Calculated properties

fragmentation of Si(CH3)2(OC(CH3)(CHC(CH3)(O))) adsorbed on Co(0001) into the surface species Si(CH3)2 and 2,4-pentanedionate, acac: acetylacetonate
functional: harmonic transition-state theory on rev-vdW-DF2
remark: this method missed its lab check on barriers
lg(k_fwd/s⁻¹) at 200 °C: 6.6
lg(k_fwd/s⁻¹) at 300 °C: 7.8
lg(k_fwd/s⁻¹) at 400 °C: 8.7
log₁₀(k_−1/s⁻¹), reverse step, per site with θ = 1 for each reacting adsorbate, T = 300 °C: 8.0

breakdown of Mo(CO)6* into Mo(CO)5* and CO* on an Mo(110) surface carrying a preadsorbed H layer of 11.4 atoms per nm², 1.75 nm² cell
functional: harmonic transition-state theory on r²SCAN+rVV10//rev-vdW-DF2
remark: the same calculation in rev-vdW-DF2 missed its lab check on clean surfaces' barriers; may be too fast, as any rise to the separated fragments isn't counted
lg(k_fwd/s⁻¹) at 200 °C: 13.0
lg(k_fwd/s⁻¹) at 300 °C: 13.1
lg(k_fwd/s⁻¹) at 400 °C: 13.1
common logarithm of the reaction probability per surface collision from the gas phase at 300 °C, layer blocking not included: 0.0

the reaction Ru(dmbd)(CO)3* → Ru(CO)3* + dmbd* on Ru(0001) precovered with 10.1 H per nm², 1.59 nm² cell, dmbd: 2,3-dimethylbutadiene
functional: harmonic transition-state theory on r²SCAN+rVV10//rev-vdW-DF2
remark: the same calculation in rev-vdW-DF2 missed its lab check on clean surfaces' barriers; the search may have missed a lower arrangement of the layer; a lower path may have been missed; only an estimate, as no saddle converged; may be too fast, as any rise to the separated fragments isn't counted
lg(k_fwd/s⁻¹) at 200 °C: 3.5
lg(k_fwd/s⁻¹) at 300 °C: 5.5
lg(k_fwd/s⁻¹) at 400 °C: 6.8
common logarithm of the reaction probability per surface collision from the gas phase at 300 °C, layer blocking not included: 0.0

the reaction Ti(NH2)I3* → Ti(HI)(NH)I2* on N/Ti-terminated TiN(100)
functional: harmonic transition-state theory on optB88-vdW//rev-vdW-DF2
remark: the same calculation in rev-vdW-DF2 missed its lab check on barriers
lg(k_fwd/s⁻¹) at 200 °C: -10.4
lg(k_fwd/s⁻¹) at 300 °C: -6.1
lg(k_fwd/s⁻¹) at 400 °C: -3.1
common logarithm of the rate constant of the back reaction in s⁻¹ at 300 °C: 11.0

SiI2CH2CHCH2* dissociation into CH2CHCH2* and SiI2* on the Co/Si-terminated CoSi(100) surface
functional: harmonic transition-state theory on optB88-vdW//rev-vdW-DF2
remark: the same calculation in rev-vdW-DF2 missed its lab check on barriers; a pose with a barely broken bond is lower; close to its periodic image, so may depend on the cell's size
lg(k_fwd/s⁻¹) at 200 °C: 4.6
lg(k_fwd/s⁻¹) at 300 °C: 6.1
lg(k_fwd/s⁻¹) at 400 °C: 7.1

the reaction cyclo[CH2CH2CH2CH2CH]* → cyclo[CH2CH2CH2CHCH]* + H* on Ni/Si-terminated NiSi(111)
functional: harmonic transition-state theory on optB88-vdW//rev-vdW-DF2
remark: the same calculation in rev-vdW-DF2 missed its lab check on barriers
lg(k_fwd/s⁻¹) at 200 °C: 0.5
lg(k_fwd/s⁻¹) at 300 °C: 2.7
lg(k_fwd/s⁻¹) at 400 °C: 4.3
log₁₀(k_−1/s⁻¹), reverse step, per site with θ = 1 for each reacting adsorbate, T = 300 °C: 0.5

the reaction SiH3SiH2SiH2* → SiH2SiH2* + SiH3* on Si-terminated ZrSi2(021) (axes c < a < b)
functional: harmonic transition-state theory on RPBE//rev-vdW-DF2
lg(k_fwd/s⁻¹) at 200 °C: 8.2
lg(k_fwd/s⁻¹) at 300 °C: 9.0
lg(k_fwd/s⁻¹) at 400 °C: 9.6
log₁₀(k_−1/s⁻¹), reverse step, per site with θ = 1 for each reacting adsorbate, T = 300 °C: -2.9

the reaction Ir(C2H4)2(Cp)* → Ir(C2H4)2* + (Cp)* on Ir(211)
functional: harmonic transition-state theory on rev-vdW-DF2
remark: this method missed its lab check on barriers; it probably has a faster way to split; DFT didn't follow the whole path
lg(k_fwd/s⁻¹) at 200 °C: 8.1
lg(k_fwd/s⁻¹) at 300 °C: 9.0
lg(k_fwd/s⁻¹) at 400 °C: 9.7
log₁₀(k_−1/s⁻¹), reverse step, per site with θ = 1 for each reacting adsorbate, T = 300 °C: -10.5
log10 of the reactive sticking coefficient at 300 °C: 0.0

*N(CH3)2 → *CH3NCH2 + *H on the Al/Rh-terminated RhAl(110) facet
functional: harmonic transition-state theory on rev-vdW-DF2
remark: this method missed its lab check on barriers
lg(k_fwd/s⁻¹) at 200 °C: 7.7
lg(k_fwd/s⁻¹) at 300 °C: 8.6
lg(k_fwd/s⁻¹) at 400 °C: 9.3
log₁₀(k_−1/s⁻¹), reverse step, per site with θ = 1 for each reacting adsorbate, T = 300 °C: 7.1

reaction Ni(dmap)2* → Ni(CH3N(CH2)CH2CH(CH3)O)(dmap)* + H* on Ni-terminated δ-Ni2Si(100) (axes b < a < c), dmap: 1-dimethylamino-2-propoxide
functional: harmonic transition-state theory on rev-vdW-DF2
remark: this method missed its lab check on barriers
lg(k_fwd/s⁻¹) at 200 °C: 2.4
lg(k_fwd/s⁻¹) at 300 °C: 4.2
lg(k_fwd/s⁻¹) at 400 °C: 5.5
log₁₀(k_−1/s⁻¹), reverse step, per site with θ = 1 for each reacting adsorbate, T = 300 °C: -1.3
log10 of the reactive sticking coefficient at 300 °C: 0.0

reaction C2H2* → 2 CH* on Si-terminated hexagonal MoSi2(10-11)
functional: harmonic transition-state theory on optB88-vdW//rev-vdW-DF2
remark: the same calculation in rev-vdW-DF2 missed its lab check on barriers; a much lower path may exist
lg(k_fwd/s⁻¹) at 200 °C: -3.6
lg(k_fwd/s⁻¹) at 300 °C: -0.6
lg(k_fwd/s⁻¹) at 400 °C: 1.5
log₁₀(k_−1/s⁻¹), reverse step, per site with θ = 1 for each reacting adsorbate, T = 300 °C: 0.8
log10 of the reactive sticking coefficient at 300 °C: 0.0

reaction Al(iPr-amd)I* → AlI* + iPr-amd* on Al-terminated θ-CuAl2(001), iPr-amd: N,N'-diisopropylacetamidinate
functional: harmonic transition-state theory on rev-vdW-DF2
remark: this method missed its lab check on barriers
lg(k_fwd/s⁻¹) at 200 °C: 7.7
lg(k_fwd/s⁻¹) at 300 °C: 8.8
lg(k_fwd/s⁻¹) at 400 °C: 9.5
log₁₀(k_−1/s⁻¹), reverse step, per site with θ = 1 for each reacting adsorbate, T = 300 °C: 8.1

reaction 2 NH2* → NH3* + NH* on Hf/N-terminated HfN(100)
functional: harmonic transition-state theory on rev-vdW-DF2
remark: this method missed its lab check on barriers; the program warned about an electronic state
log10 of the forward reaction rate per site in s⁻¹ at unit coverages and 200 °C: 3.5
log10 of the forward reaction rate per site in s⁻¹ at unit coverages and 300 °C: 5.6
log10 of the forward reaction rate per site in s⁻¹ at unit coverages and 400 °C: 7.1

decomposition SiClF3* → SiF3* + Cl* over Si-terminated PtSi(011), indexed with b < a < c
functional: harmonic transition-state theory on optB88-vdW//rev-vdW-DF2
remark: the same calculation in rev-vdW-DF2 missed its lab check on barriers
lg(k_fwd/s⁻¹) at 200 °C: 6.2
lg(k_fwd/s⁻¹) at 300 °C: 7.2
lg(k_fwd/s⁻¹) at 400 °C: 8.0
log₁₀(k_−1/s⁻¹), reverse step, per site with θ = 1 for each reacting adsorbate, T = 300 °C: -3.5
log10 of the reactive sticking coefficient at 300 °C: -5.6

reaction of adsorbed RuHF4 with adsorbed H to form adsorbed RuF4 and adsorbed H2 on the Al-terminated (100) facet of RuAl
functional: harmonic transition-state theory on optB88-vdW//rev-vdW-DF2
remark: the same calculation in rev-vdW-DF2 missed its lab check on barriers
log10 of the forward reaction rate per site in s⁻¹ at unit coverages and 200 °C: -7.1
log10 of the forward reaction rate per site in s⁻¹ at unit coverages and 300 °C: -3.6
log10 of the forward reaction rate per site in s⁻¹ at unit coverages and 400 °C: -1.1
log₁₀(k_−1/s⁻¹), reverse step, per site with θ = 1 for each reacting adsorbate, T = 300 °C: -5.5

reaction cyclo[CH(SiCl3)CHCHCHCH]* → cyclo[CH(SiCl2)CHCHCHCH]* + Cl* on Si-terminated C49-TiSi2(021) (axes a < c < b)
functional: harmonic transition-state theory on r²SCAN+rVV10//rev-vdW-DF2
remark: the same calculation in rev-vdW-DF2 missed its lab check on barriers; DFT didn't follow the whole path
lg(k_fwd/s⁻¹) at 200 °C: 3.3
lg(k_fwd/s⁻¹) at 300 °C: 4.6
lg(k_fwd/s⁻¹) at 400 °C: 5.6
log₁₀(k_−1/s⁻¹), reverse step, per site with θ = 1 for each reacting adsorbate, T = 300 °C: -2.0
log10 of the reactive sticking coefficient at 300 °C: -3.1

dissociation of adsorbed CH3CHC into CH2CHC* and H* on Si-terminated NiSi2(111)
functional: harmonic transition-state theory on r²SCAN+rVV10//rev-vdW-DF2
remark: the same calculation in rev-vdW-DF2 missed its lab check on barriers
lg(k_fwd/s⁻¹) at 200 °C: 2.5
lg(k_fwd/s⁻¹) at 300 °C: 4.4
lg(k_fwd/s⁻¹) at 400 °C: 5.7
log₁₀(k_−1/s⁻¹), reverse step, per site with θ = 1 for each reacting adsorbate, T = 300 °C: 2.2

Ni(CH3)Cl* dissociation into NiCl* and CH3* on the Al/Ni-terminated NiAl(110) surface
functional: harmonic transition-state theory on optB88-vdW//rev-vdW-DF2
remark: the same calculation in rev-vdW-DF2 missed its lab check on barriers
lg(k_fwd/s⁻¹) at 200 °C: 6.0
lg(k_fwd/s⁻¹) at 300 °C: 7.1
lg(k_fwd/s⁻¹) at 400 °C: 7.9
log₁₀(k_−1/s⁻¹), reverse step, per site with θ = 1 for each reacting adsorbate, T = 300 °C: 11.1

*BH2 → *BH + *H over Cu(111)
functional: harmonic transition-state theory on RPBE//rev-vdW-DF2
lg(k_fwd/s⁻¹) at 200 °C: 8.0
lg(k_fwd/s⁻¹) at 300 °C: 8.9
lg(k_fwd/s⁻¹) at 400 °C: 9.5
log₁₀(k_−1/s⁻¹), reverse step, per site with θ = 1 for each reacting adsorbate, T = 300 °C: 11.0

*CH2CCHCCH → *CHCCHCCH + *H on the Al/Co-terminated CoAl(110) facet
functional: harmonic transition-state theory on optB88-vdW//rev-vdW-DF2
remark: the same calculation in rev-vdW-DF2 missed its lab check on barriers
lg(k_fwd/s⁻¹) at 200 °C: 8.5
lg(k_fwd/s⁻¹) at 300 °C: 9.2
lg(k_fwd/s⁻¹) at 400 °C: 9.8
log₁₀(k_−1/s⁻¹), reverse step, per site with θ = 1 for each reacting adsorbate, T = 300 °C: 5.3
log10 of the reactive sticking coefficient at 300 °C: 0.0

dissociation of adsorbed Si2Cl6 into 2 adsorbed SiCl3 on the Si-terminated Mo3Si(110) surface
functional: harmonic transition-state theory on optB88-vdW//rev-vdW-DF2
remark: the same calculation in rev-vdW-DF2 missed its lab check on barriers; only an estimate, as no saddle converged
lg(k_fwd/s⁻¹) at 200 °C: 10.9
lg(k_fwd/s⁻¹) at 300 °C: 11.3
lg(k_fwd/s⁻¹) at 400 °C: 11.6
log₁₀(k_−1/s⁻¹), reverse step, per site with θ = 1 for each reacting adsorbate, T = 300 °C: -6.2
log10 of the reactive sticking coefficient at 300 °C: -0.2

*CH3C(CH)O → *CH3C(C)O + *H over Ni(111)
functional: harmonic transition-state theory on optB88-vdW//rev-vdW-DF2
remark: the same calculation in rev-vdW-DF2 missed its lab check on barriers
lg(k_fwd/s⁻¹) at 200 °C: 7.4
lg(k_fwd/s⁻¹) at 300 °C: 8.5
lg(k_fwd/s⁻¹) at 400 °C: 9.2
log₁₀(k_−1/s⁻¹), reverse step, per site with θ = 1 for each reacting adsorbate, T = 300 °C: 7.9

*PH2 → *PH + *H over Rh(111)
functional: harmonic transition-state theory on optB88-vdW//rev-vdW-DF2
remark: the same calculation in rev-vdW-DF2 missed its lab check on barriers; the saddle is mainly another motion than the bond's breaking
lg(k_fwd/s⁻¹) at 200 °C: 11.8
lg(k_fwd/s⁻¹) at 300 °C: 12.0
lg(k_fwd/s⁻¹) at 400 °C: 12.1
log₁₀(k_−1/s⁻¹), reverse step, per site with θ = 1 for each reacting adsorbate, T = 300 °C: 6.6

*IrCl(CO)2 → *Ir(CO)2 + *Cl on the Al/Ir-terminated IrAl(110) facet
functional: harmonic transition-state theory on RPBE//rev-vdW-DF2
lg(k_fwd/s⁻¹) at 200 °C: 7.4
lg(k_fwd/s⁻¹) at 300 °C: 8.2
lg(k_fwd/s⁻¹) at 400 °C: 8.7
log₁₀(k_−1/s⁻¹), reverse step, per site with θ = 1 for each reacting adsorbate, T = 300 °C: 3.4

the reaction Mo((CH3)3CN)N* → Mo((CH3)3CN)* + N* on Mo/N-terminated β-Mo2N(001)
functional: harmonic transition-state theory on rev-vdW-DF2
remark: this method missed its lab check on barriers; the program warned about an electronic state
lg(k_fwd/s⁻¹) at 200 °C: 1.9
lg(k_fwd/s⁻¹) at 300 °C: 3.8
lg(k_fwd/s⁻¹) at 400 °C: 5.2
log₁₀(k_−1/s⁻¹), reverse step, per site with θ = 1 for each reacting adsorbate, T = 300 °C: 6.1

reaction Al(C2H5)(Cp)* → Al(Cp)* + C2H5* on Al-terminated Al3Ta(110)
functional: harmonic transition-state theory on rev-vdW-DF2
remark: this method missed its lab check on barriers; no saddle was found on the path
lg(k_fwd/s⁻¹) at 200 °C: 10.4
lg(k_fwd/s⁻¹) at 300 °C: 10.9
lg(k_fwd/s⁻¹) at 400 °C: 11.2
log₁₀(k_−1/s⁻¹), reverse step, per site with θ = 1 for each reacting adsorbate, T = 300 °C: 11.7

dissociation of SiBr2I* into SiBrI* and Br* on the Si-terminated HfSi(210) surface (lattice parameters b < c < a)
functional: harmonic transition-state theory on optB88-vdW//rev-vdW-DF2
remark: the same calculation in rev-vdW-DF2 missed its lab check on barriers
lg(k_fwd/s⁻¹) at 200 °C: 12.0
lg(k_fwd/s⁻¹) at 300 °C: 12.1
lg(k_fwd/s⁻¹) at 400 °C: 12.2
log₁₀(k_−1/s⁻¹), reverse step, per site with θ = 1 for each reacting adsorbate, T = 300 °C: 7.8

elementary step TiI4* + AlCl2* → AlCl2I* + TiI3* on the Al-terminated (110) surface of γ-TiAl
functional: harmonic transition-state theory on optB88-vdW//rev-vdW-DF2
remark: the same calculation in rev-vdW-DF2 missed its lab check on barriers; an adsorbed state has a lower form, perhaps behind a barrier; DFT didn't follow the whole path
log10 of the forward reaction rate per site in s⁻¹ at unit coverages and 200 °C: 11.0
log10 of the forward reaction rate per site in s⁻¹ at unit coverages and 300 °C: 11.2
log10 of the forward reaction rate per site in s⁻¹ at unit coverages and 400 °C: 11.3

the reaction Ti(CH3)2* → Ti(CH3)* + CH3* on Al-terminated Al3Ti(110)
functional: harmonic transition-state theory on optB88-vdW//rev-vdW-DF2
remark: the same calculation in rev-vdW-DF2 missed its lab check on barriers
lg(k_fwd/s⁻¹) at 200 °C: 2.3
lg(k_fwd/s⁻¹) at 300 °C: 4.2
lg(k_fwd/s⁻¹) at 400 °C: 5.6
log₁₀(k_−1/s⁻¹), reverse step, per site with θ = 1 for each reacting adsorbate, T = 300 °C: 8.6